dissociative electron attachment to gas-phase ZrFCl3 yielding F⁻ and ZrCl3 by r2SCAN-D4//ωB97X-D3(BJ) (remark: not checked against measurements) => thermochemical threshold energy at 0 K 3.24 eV
gas-phase reaction Nb(NMe2)5 + H2 → NbH(NMe2)4 + HNMe2 by r2SCAN-D4//PBE0-D3(BJ) (remark: not checked against measurements) => reaction enthalpy at 298 K 62.1 kJ/mol
near-interfacial V_O in an amorphous ZrO2/SiO2 bilayer, both layers amorphous, 2.7 Å into the amorphous ZrO2 from interface 1, at a site bonded to 3 Zr by HISS (remark: one site in one model; the glass itself may hold the carrier; includes a wider rearrangement of the stack; not converged with the cell's size; the same calculation in HSE06 missed its lab check) => transition level above valence band of amorphous ZrO2 (+1/0) 5.43 eV
amorphous indium gallium oxide with an atomic In:Ga ratio of 2:1, O atom (neighbours Ga at 1.81 Å (which has 4 O), In at 2.13 Å (5 O), In at 2.15 Å (7 O); 2.25 Å from the defect) at an O vacancy (charge +2; the missing O was bonded to 2 In and 2 Ga; nearest metals Ga at 2.2 Å, In at 2.6 Å, In at 2.7 Å, Ga at 2.7 Å and Ga at 3.4 Å) by DFT (r2SCAN) (remark: not checked against measurements; a learned potential made the glass; without the cell's charged background, about 0.2 eV higher per unit of positive charge; with the core hole its sign may differ) => initial-state O 1s binding-energy shift (relative to its element's mean in the defect-free film) 0.04 eV, initial-state O 1s binding-energy shift (relative to the same atom without the defect) 0.62 eV
gas-phase reaction SiF3CH3 → CH3 + SiF3 by a collision-limit estimate on PBE0-D3(BJ) with Lindemann falloff (remark: not checked against measurements) => log10 of an upper bound on the rate constant in s⁻¹ (300 °C, in 100 Pa of N2) -19.3
InGaZnO4 in a low-density amorphous state at 5.53 g/cm³, O atom (bonded to 2 In, 1 Ga and 1 Zn at 1.83 to 2.59 Å), defect-free, quenched sample 7 by r2SCAN with semicore states (remark: such values missed their lab check; a learned potential made the glass; the sign means little, as η is near 1) => quadrupole coupling C_Q of ¹⁷O -4.03 MHz
O-containing Σ7 (0001) CSL twist boundary in hcp Ru, interstitial, 0.75 solute atoms per nm² by DFT (r2SCAN) (remark: the solute changed the boundary's structure) => shortest O-Ru distance 2.08 Å, Bader charge of the O solute -1.03 e, expansion normal to the boundary, relative to the clean one 0.05 Å
ZrO2, tetragonal, S.G. P42/nmc, clamped to the polar phase's (111) plane at 0% biaxial strain, in its own lowest orientation by r2SCAN+rVV10 (remark: not checked against measurements) => shortest edge of the pseudocubic cell 5.080 Å, middle edge of the pseudocubic cell 5.082 Å, longest edge of the pseudocubic cell 5.214 Å
loss of H⁺ from gas-phase HSCH2CH2SH⁺ leaving neutral HSCHCH2SH, parent molecule: 1,2-ethanedithiol by ωB97M-V//ωB97X-D3(BJ) (remark: not checked against measurements) => dissociation energy at 0 K 8.84 eV
Ni/h-BN (one Ni atom, pristine unsupported monolayer), at the transition state for passing through by r2SCAN+rVV10 => deformation energy of the sheet 9.74 eV
HCl adsorbed on bare C(100)-(2×1), symmetric-dimer reconstruction, coverage 0.99 per nm², intact by r2SCAN+rVV10 (remark: a lower magnetic state wasn't used; at best metastable, as a reacted form is lower in r2SCAN+rVV10) => shortest nonbonded distance from adsorbate H to surface C 1.94 Å, largest change in Cl-H bond length on adsorption 0.035 Å
yttrium-doped wurtzite AlN (16.7% of cation sites) with dopants only in alternate basal planes, stress-free, Al40Y8N48 cell by DFT (r2SCAN) (remark: not checked against measurements) => lattice constant a 3.227 Å, lattice constant c 5.109 Å
borophosphosilicate glass with three B and two P to 14 Si (modelled as Si28B6P4O75), reaction Si-O + NH3 → Si-NH2 + H-O of one molecule with one Si-O bond, at one 1.63 Å bond picked for a low transition state, with the attacked Si bonded to 4 O, and the leaving O to 1 P and 1 Si at an angle of 151° to the bond, at the transition state by r2SCAN+rVV10 (remark: the glass is a bond-switching model) => distance from the attacked Si to the leaving O 2.50 Å, distance from the attacked Si to the molecule's N 1.84 Å, distance from the molecule's N to the transferred H 1.05 Å, distance from the leaving O to the transferred H 1.66 Å
amorphous Si2N2O with 1.7 NH2, 3.4 OH and 3.4 NH per nm², surface N atom (bonded to 3 Si; 2.8 Å below the surface's top heavy atom; one of 6 alike) by r2SCAN on r2SCAN+rVV10 geometries (remark: one small patch, and a learned potential made the glass; the surface is metastable, as it has a lower form) => Bader charge of N (ground state) -2.30 e, Bader charge of N (with the core hole, counting its charge) -1.71 e, range of the initial-state N 1s shifts over the like atoms (highest less lowest) 0.51 eV
gaseous La(SH)3, name: tris(sulfanyl)lanthanum by ωB97X-D3(BJ) => La-S distance (center to ligand) 2.685 Å, S-La-S angle 120 degrees
gas-phase reaction Zr(NMe2)4(py) → Zr(NMe2)4 + pyridine, py: pyridine by a collision-limit estimate on ωB97M-V//PBE0-D3(BJ) (remark: not checked against measurements) => log10 of an upper bound on the high-pressure rate constant in s⁻¹ (200 °C) 12.6
NbN (space group No. 187), Ru diffusion via vacancies, on N's site, paired with a vacancy of N by optB86b-vdW on r2SCAN geometries (remark: not checked against measurements; may not be converged with the cell's size) => solute-vacancy binding energy (positive if they attract) 1.85 eV
rutile TiO2 with 1 Hf for Ti in 8 formula units, (101) film clamped to the lattice of RuO2, space group P-1, the ideal rutile cell's axes, single domain at 0 K and fixed strain by DFT-PBEsol (remark: the same calculation in r2SCAN+rVV10 missed its lab check; a very soft mode makes the permittivity uncertain normal to the film; for one orientation of the dopants; undoped rutile TiO2 comes out much too soft) => lowest principal static permittivity 114, middle principal static permittivity 135, highest principal static permittivity 550
CuAl (space group C2/m), W on Al's site, the 4i Al site whose nearest neighbor is Cu at 2.43 Å, cell with β = 125° by RPBE + defect scattering theory (remark: not checked against measurements) => residual resistivity in the dilute limit (averaged over directions) 40.5 μΩ cm per at.%
*Ta(CH3O)2(NH) → *Ta(CH3OH)(CH3O)N on ε-TaN(10-11) (N-terminated) by r2SCAN+rVV10//rev-vdW-DF2 (remark: this method puts whole depositions too far uphill) => reaction energy (each species adsorbed separately) 1.37 eV
reaction SiH3N(CH3)2* → N(CH3)2* + SiH3* on Si-terminated tetragonal MoSi2(112) precovered with 12.1 O per nm², 1.24 nm² cell by RPBE//rev-vdW-DF2 (remark: the layer has a lower arrangement that the search missed; the surface itself rearranges; may include a further rebuilding of the surface) => energy of the transition state less that on the clean surface, both relative to the gas 1.04 eV
wurtzite AlN (space group P63mc), interstitial H, charge +1, no free-carrier scattering, 1e20 defects/cm³, averaged over directions by r2SCAN + T-matrix and Boltzmann transport (remark: this method missed its lab check on dopants that give free carriers; the defect's scattering is probably a little low; rough, as an atom is too loosely held to be harmonic) => lattice thermal conductivity at 300 K (free paths limited by boundaries to 20 nm) 27.8 W/(m K), lattice thermal conductivity at 300 K (free paths limited by boundaries to 100 nm) 56.9 W/(m K), lattice thermal conductivity at 300 K (free paths limited by boundaries to 1000 nm) 89.9 W/(m K)
Al (space group Fm-3m), cleavage through a sheet of Li on Al sites in the (111) plane, 3.63 Li per nm² or 1 per 4 primitive cells of the plane, neutral cell, cut between atomic planes 2.30 Å apart by DFT (r2SCAN) => rigid separation energy (at a rigid opening of 0.25 Å) 0.143 J/m², rigid separation energy (at a rigid opening of 0.45 Å) 0.375 J/m², rigid separation energy (at a rigid opening of 0.49 Å) 0.426 J/m², rigid separation energy (at a rigid opening of 0.65 Å) 0.625 J/m², rigid separation energy (at a rigid opening of 0.9 Å) 0.900 J/m², rigid separation energy (at a rigid opening of 1.4 Å) 1.285 J/m²
Ge (Fd-3m) doped with 1.85 at.% substitutional Sb (8.1×10²⁰ cm⁻³), periodic array of neutral dopants, at the undoped r2SCAN lattice by DFT (r2SCAN) (remark: rough, as the carriers share unlike valleys) => mean linear lattice strain if the cell were freed 0.481 %, linear lattice strain per dopant density 5.94 Å³
amorphous oxide with a metal composition of In:Ga:Zn = 5:1:6, Ga atom (with a share of the trapped electrons; neighbours O at 1.81 and 1.87 Å; nearest metal In at 2.80 Å; 2.3 Å from the defect) at an O vacancy holding one H (charge -1; as H on metal; the missing O was bonded to 1 In, 1 Ga and 2 Zn; nearest metals Zn at 2.0 Å, In at 2.1 Å, Zn at 2.3 Å, Ga at 2.4 Å and Zn at 2.9 Å) by r2SCAN ΔSCF (remark: not checked against measurements; a learned potential made the glass; it may ionize in a larger cell; metals trap two of the electrons, and in HSE06 such forms are almost never as stable as charge +1; without the cell's charged background, about 0.2 eV higher per unit of positive charge) => core-level Ga 2p binding-energy shift (relative to its element's mean in the defect-free film) -0.20 eV
gas-phase reaction MnCp(CO)2(PF3) → MnCp(CO)(PF3) + CO by a collision-limit estimate on CCSD(T)//PBE0-D3(BJ) (remark: not checked against measurements; a ground state's spin is unsure) => log10 of an upper bound on the high-pressure rate constant in s⁻¹ (200 °C) -7.0, log10 of an upper bound on the high-pressure rate constant in s⁻¹ (300 °C) -2.5, log10 of an upper bound on the high-pressure rate constant in s⁻¹ (400 °C) 0.8
Br_Ni in δ-Ni2Si(100) (Ni-terminated, 3.8 Å below the surface), axes b < a < c, Br relaxes off the site by rev-vdW-DF2 (remark: this method missed its lab check on pure metals; the clean slab may be magnetic) => substitution energy (Br taken from gaseous HBr minus ½ H2, Ni returned to ferromagnetic solid Ni) 4.37 eV
the aqueous cleavage of the Si-O bond of Si(SiH3)3-OH (a cluster model of silicon) by HF, 3 further explicit waters, etchant at 1 mol/L, associative path by r2SCAN-D4/SMD//B3LYP-D4 (remark: this method missed its lab check; in ωB97M-V/SMD it lies below a neighboring minimum, so is no barrier from that side) => Gibbs energy of the second transition state relative to the separated reactants (Si-O breaks and 2 H transfers, 25 °C) 56.6 kJ/mol
crystalline ZrF4 (space group C2/c), etch reaction ZrF4(s) + H(Me2amd)(g) → ZrF3(Me2amd)(g) + HF(g) (Me2amd = N,N'-dimethylacetamidinate) by r2SCAN+rVV10 => overall reaction energy per atom removed 2.89 eV
hexagonal PtPb by r2SCAN + Boltzmann transport (remark: this method missed its lab check) => phonon-limited resistivity at 295 K (along a) 13.6 μΩ cm, phonon-limited resistivity at 295 K (along c) 28.2 μΩ cm, phonon-limited resistivity at 295 K (averaged over directions) 16.4 μΩ cm
dissociative electron attachment to gas-phase GeH2Br2 yielding H⁻ and GeHBr2 by PBE0-D3(BJ)//ωB97X-D3(BJ) (remark: not checked against measurements) => thermochemical threshold energy at 0 K 2.60 eV
F-substituted α-Al2O3(0001) (initially bare, 5.1 O replaced per nm², 2 F per replaced O), reaction O(surface) + F2(g) → 2 F(surface) + 1/2 O2(g), 1.37 nm² cell by HSE06//r2SCAN+rVV10 (remark: not checked against measurements) => mean reaction energy (from zero up to this coverage) -5.61 eV